Formula; Symmetry; System; Functional; Minimum interatomic distance r_min for Ag-Ag pairs [angstrom]; Minimum Ag–Al nearest-neighbor distance [angstrom]; Minimum interatomic distance r_min for Al-Al pairs [angstrom]
aluminium; Fm-3m, cubic; random distribution of Ag on the Al sublattice, c = 12.0/100 per lattice site; GGA-PBEsol; 2.86; 2.77; 2.79